DFT results

1. Pt₃VS₃Se₅ (space group Cm), nanosheet, number of layers: 1: GAM (remark: doubtful) ionization potential 5.2 eV
2. MgMnF₄ (magnesium manganese fluoride) (space group C2/c), (1 1 0) facet, film thickness 9.2 Å: WC net magnetic moment μ 0.8 μB/atom
3. U-Ir-Sn compound U₂Ir₂Sn (space group P4/mbm), (1 0 0) facet, film thickness 3.8 Å: PBEsol+SOC specific surface energy 1.9 J/m2
4. Co-Pt-Cu compound CoPtCu (space group P4mm), (1 1 0) facet, film thickness 7.6 Å: PBEsol vacuum work function 5.2 eV
5. Ca-Ag-Ga compound CaAg₂Ga (space group R3̄m), (101̄0) facet, film thickness 3.9 Å: r²SCAN+D3(BJ) density of states within about 0.2 eV of the Fermi energy 0.436 states/eV per atom
6. CaMg3 (space group P63/mmc), (10-11) surface, 7.9 Å film: PBEsol density of states within about 0.2 eV of the Fermi energy 0.760 states/eV per atom
7. Ga₄Se₃STe₂ (space group Cm): r2SCAN polycrystalline transverse sound velocity 2.039 km/s, Debye temperature ΘD from the average sound velocity 220.1 K
8. Hg₂ZnS₃ (mercury zinc sulfide) (space group Cmc2₁), (0 1 0) facet, film thickness 10.5 Å: HSEsol theoretical electronic band gap 1.7 eV
9. LuB₁₂ (lutetium boride) (space group Fm3̄m), (0 0 1) facet, film thickness 7.4 Å: r2SCAN specific surface energy 4.0 J/m2
10. Sc₅Ge₃ (scandium germanide) (space group Fmmm), neutral germanium monovacancy (9-fold site), 32-atom supercell, Ge-rich conditions: r2SCAN ΔEf 3.0 eV
11. FrAsSe3 (space group P21): sX-LDA theoretical electronic band gap 1.8 eV
12. LuCu₂O₄ (lutetium copper oxide) (space group I4₁/a): PBEsol+DMFT maximum PM-phase persistent d-shell moment 0.328 μ_B, highest instantaneous on-site magnetic moment of the d electrons 0.862 μ_B